First-principles data

ferroelectric lithium niobate (space group R3c) (space group Cc before optimization) was studied in GGA-PBEsol, where its energy relative to the R-3 structure equals -25.74 meV/atom.